| crystal | system | functional | remark | result |
|---|---|---|---|---|
| the reaction SiBrI2* → SiI2* + Br* on Si-terminated HfSi(210) (axes b < c < a) | - | r²SCAN+rVV10//rev-vdW-DF2 | the same calculation in rev-vdW-DF2 missed its lab check; the saddle is mainly another motion than the bond's breaking; further bonds break past the saddle | energy barrier for the surface reaction from the adsorbed initial state 0.08 eV |
| the reaction SiH3CH3* → SiH2CH3* + H* on Si-terminated tetragonal MoSi2(112) precovered with 8.1 Cl per nm² | 1.24 nm² cell | optB88-vdW//rev-vdW-DF2 | the same calculation in rev-vdW-DF2 missed its lab check on clean surfaces' barriers; the surface itself rearranges; the layer has a lower arrangement that the search missed; the layer rearranges into a higher form than its reference, and a lower one may exist; may include a further rebuilding of the surface | energy barrier for the surface reaction from the adsorbed initial state 1.83 eV |
| the reaction ZrCl* → Zr* + Cl* on Al-terminated D023-ZrAl3(110) | - | r²SCAN+rVV10//rev-vdW-DF2 | the same calculation in rev-vdW-DF2 missed its lab check | energy barrier for the surface reaction from the adsorbed initial state 1.34 eV |
| reaction Ru(acac)2(CO)2* → Ru(acac)2(CO)* + CO* on Ru(0001) precovered with 5.7 CO per nm² | 1.59 nm² cell, acac: acetylacetonate | rev-vdW-DF2 | this method missed its lab check on clean surfaces' barriers | energy barrier for the surface reaction from the adsorbed initial state 0.34 eV |
| elementary step CH3CH(CH3)OH* + * → CH3CH(CH3)O* + H* on Co(0001) | - | r²SCAN+rVV10//rev-vdW-DF2 | the same calculation in rev-vdW-DF2 missed its lab check | energy barrier for the surface reaction from the adsorbed initial state 0.71 eV; energy of the activated complex relative to the reactant in the gas phase -0.13 eV |
| SiH3CH3* → SiH2CH3* + H* on the Si-terminated NiSi2(111) surface with 5.2 CH2CHCH2/nm² preadsorbed | 1.15 nm² cell | r²SCAN+rVV10//rev-vdW-DF2 | the same calculation in rev-vdW-DF2 missed its lab check on clean surfaces' barriers; the surface itself rearranges; the layer has a lower arrangement that the search missed; the search may have missed a lower arrangement of the layer | energy barrier for the surface reaction from the adsorbed initial state 1.15 eV; reverse barrier referenced to the products adsorbed separately 1.88 eV |
| the reaction Ni(CH2CHCH2)(Cp)* → Ni(cyclo[CCHCHCHCH])(CH2CHCH2)* + H* on Ni/Si-terminated NiSi(111) precovered with 2.6 H per nm² | 1.16 nm² cell | RPBE//rev-vdW-DF2 | the layer rearranges into a higher form than its reference, and a lower one may exist; the reactant is unbound in this method, so this means little | energy barrier for the surface reaction from the adsorbed initial state 0.84 eV |
| CHCC(O)CHCHCC* → CCCHCHCO* + CHC* on Rh(100) | - | r²SCAN+rVV10//rev-vdW-DF2 | the same calculation in rev-vdW-DF2 missed its lab check | energy barrier for the surface reaction from the adsorbed initial state 0.79 eV |
| ring-opening step cyclo[CCCCCHCH]* → CCCHCHCC* on Si/Ti-terminated Ti5Si3(0001) | - | rev-vdW-DF2 | this method missed its lab check; the program warned about an electronic state | energy barrier for the surface reaction from the adsorbed initial state 1.10 eV |
| reaction Ir(hfac)(CO)2* → Ir(hfac)(CO)* + CO* on Ir(111) precovered with 6.2 CH3 per nm² | 1.61 nm² cell, hfac: hexafluoroacetylacetonate | RPBE//rev-vdW-DF2 | the reactant is unbound in this method, so this means little | energy barrier for the surface reaction from the adsorbed initial state 0.27 eV |
| cleavage of one H atom from adsorbed SiHI2 to form SiI2* and H* on the Sc/Si termination of ScSi(010) (axes chosen so that c < a < b) | - | RPBE//rev-vdW-DF2 | only an estimate, as no saddle converged; a reactant or product has no intact minimum; further bonds break past the saddle | energy barrier for the surface reaction from the adsorbed initial state 0.40 eV |
| reaction Ni(tmeda)Cl* → NiCl* + tmeda* on Al-terminated Ni2Al3(10-11) | tmeda: tetramethylethylenediamine | rev-vdW-DF2 | this method missed its lab check; the saddle is mainly another motion than the bond's breaking | energy barrier for the surface reaction from the adsorbed initial state 0.62 eV |
| reaction MoCp(CO)2(NO)* → MoCp(CO)(NO)* + CO* on Mo(321) precovered with 10.8 NH per nm² | 1.67 nm² cell | r²SCAN+rVV10//rev-vdW-DF2 | the same calculation in rev-vdW-DF2 missed its lab check on clean surfaces' barriers; the surface itself rearranges; an adsorbed state may be short-lived; it may split as it lands; the saddle has no imaginary mode on a rigid slab; an earlier saddle may be higher; the top lies below the separated reactants or products | energy barrier for the surface reaction from the adsorbed initial state -0.35 eV |
| reaction AlH3(N(CH3)3)* → AlH3* + N(CH3)3* on Al-terminated θ-CuAl2(001) precovered with 1.1 iPr-amd per nm² | 1.83 nm² cell, iPr-amd: N,N'-diisopropylacetamidinate | optB88-vdW//rev-vdW-DF2 | the same calculation in rev-vdW-DF2 missed its lab check on clean surfaces' barriers | energy barrier for the surface reaction from the adsorbed initial state 0.67 eV; energy of the activated complex relative to the reactant in the gas phase -0.79 eV |
| CH3C(O)2CHC(CH3)O(ad) → acac(ad) + O(ad) on platinum (111) | acac: acetylacetonate | r²SCAN+rVV10//rev-vdW-DF2 | the same calculation in rev-vdW-DF2 missed its lab check | energy barrier for the surface reaction from the adsorbed initial state 0.74 eV |
| elementary step Hf(NH3)I3* → Hf(NH3)I2* + I* at the Hf/N-terminated (100) surface of HfN | - | rev-vdW-DF2 | this method missed its lab check | energy barrier for the surface reaction from the adsorbed initial state 0.21 eV |
| reaction NiH(tmeda)Cl* → Ni(tmeda)Cl* + H* on Ni(111) | tmeda: tetramethylethylenediamine | rev-vdW-DF2 | this method missed its lab check | energy barrier for the surface reaction from the adsorbed initial state 0.29 eV |
| CHCOH(ads) → CCOH(ads) + H(ads) on Al/Cu-terminated η2-CuAl(001) in the b < c < a axis setting | - | r²SCAN+rVV10//rev-vdW-DF2 | the same calculation in rev-vdW-DF2 missed its lab check | energy barrier for the surface reaction from the adsorbed initial state 1.40 eV; energy of the activated complex relative to the reactant in the gas phase -1.25 eV |
| reaction SiH3N(CH3)2* → N(CH3)2* + SiH3* on Si-terminated IrSi(011) (axes b < a < c) precovered with 5.1 F per nm² | 1.57 nm² cell | r²SCAN+rVV10//rev-vdW-DF2 | the same calculation in rev-vdW-DF2 missed its lab check on clean surfaces' barriers; it may split as it lands; the surface itself rearranges; only an estimate, as no saddle converged | energy barrier for the surface reaction from the adsorbed initial state 0.86 eV |
| elementary step CH3NC(CH3)NCH2* → CH3NC(CH3)NCH* + H* at the Co/Si-terminated (110) surface of CoSi2 | - | optB88-vdW//rev-vdW-DF2 | the same calculation in rev-vdW-DF2 missed its lab check | energy barrier for the surface reaction from the adsorbed initial state 0.99 eV; energy of the activated complex relative to the reactant in the gas phase -2.42 eV |
| reaction SiH3CH3* → SiH2CH3* + H* on Si-terminated C54-TiSi2(111) precovered with 3.9 (Cp) per nm² | 1.82 nm² cell | optB88-vdW//rev-vdW-DF2 | the same calculation in rev-vdW-DF2 missed its lab check on clean surfaces' barriers; the layer has a lower arrangement that the search missed | energy barrier for the surface reaction from the adsorbed initial state 1.05 eV; energy of the activated complex relative to the reactant in the gas phase 0.62 eV |
| WOF4(ads) → WF4(ads) + O(ads) on WSi2(112) (tetragonal, Si termination, H precoverage 7.2 nm⁻²) | 1.24 nm² cell | RPBE//rev-vdW-DF2 | DFT didn't follow the whole path | energy barrier for the surface reaction from the adsorbed initial state 1.90 eV; energy of the activated complex relative to the reactant in the gas phase 1.96 eV |
| H2* dissociation to 2 H* on NiAl(110) (Al/Ni termination, 7.5 I/nm² precoverage) | 0.94 nm² cell | r²SCAN+rVV10//rev-vdW-DF2 | the same calculation in rev-vdW-DF2 missed its lab check on clean surfaces' barriers; getting through the layer probably has a higher barrier | energy barrier for the surface reaction from the adsorbed initial state 0.47 eV; reverse barrier referenced to the products adsorbed separately 0.63 eV; energy of the activated complex relative to the reactant in the gas phase 0.42 eV; ΔETS relative to the clean surface (gas-phase reference for both) 0.45 eV |
| Cl loss from adsorbed CoCl2 to give CoCl* and Cl* on the Co/Si termination of CoSi(100) after preadsorption of 3.4 N(CH3)2/nm² | 1.17 nm² cell | rev-vdW-DF2 | this method missed its lab check on clean surfaces' barriers | energy barrier for the surface reaction from the adsorbed initial state 0.42 eV; reverse barrier referenced to the products adsorbed separately 1.07 eV; energy of the activated complex relative to the reactant in the gas phase -2.95 eV; ΔETS relative to the clean surface (gas-phase reference for both) 0.38 eV |
| cleavage of H2O* into OH* and H* on CsCl-structured RuSi(110) with Ru/Si termination and 13.4 preadsorbed O per nm² | 0.97 nm² cell | RPBE//rev-vdW-DF2 | the surface itself rearranges; the layer has a lower arrangement that the search missed; the layer rearranges into a higher form than its reference, and a lower one may exist; may include a further rebuilding of the surface | energy barrier for the surface reaction from the adsorbed initial state 1.16 eV |
| SiHCl3* → SiHCl2* + Cl* on the Ni-terminated δ-Ni2Si(100) surface (b < a < c setting) with 13.4 Si/nm² preadsorbed | 1.05 nm² cell | rev-vdW-DF2 | this method missed its lab check on clean surfaces' barriers | energy barrier for the surface reaction from the adsorbed initial state 0.49 eV; energy of the activated complex relative to the reactant in the gas phase 0.02 eV |
| surface step AlH2(N(CH3)2)* → AlH2* + N(CH3)2* on the Al/Ru-terminated RuAl(110) surface | - | rev-vdW-DF2 | this method missed its lab check | energy barrier for the surface reaction from the adsorbed initial state 1.05 eV; energy of the activated complex relative to the reactant in the gas phase -2.77 eV |